Simulation summary

otherwise clean Si(001)-2×1 with rebonded SB steps, reaction H* + H* → H2(g) (recombinative desorption) at two neighbouring rebonded atoms at a step's foot (Si-H and Si-H), 4.73 nm² cell | HSE06-D3(BJ)//r2SCAN+rVV10 (remark: r2SCAN+rVV10 missed its lab check on barriers; a structure isn't fully relaxed; its electronic state is in doubt; no saddle was found; other bonds change too; the steps were kept buckled, though a level form with spins is lower in some methods) | activation energy barrier (E_a) 2.28 eV